Within HSE, a (0 0 1)-oriented surface of Hf4N4Ta (space group I4/m, #87) (9.1 Å thick film) is found to have a calculated E_gap of 0.00 eV.
Within LDA, a (1 0 0)-oriented surface of PSU (space group P4/nmm, #129) (14.8 Å thick film) is found to have a net magnetization of 0.63 μB per atom.
Cs2InBr5 (space group P4/mmm) was studied in vdW-DF3-opt2, where its atomic volume equals 39.6 Å3/atom.
Within HISS+SOC, the (100) surface of LaPtAuSi2 (space group P4/nmm) (8.6 Å film) (remark: doubtful: it includes the strain energy of another functional's geometry) is found to have a surface energy of 1.52 J/m².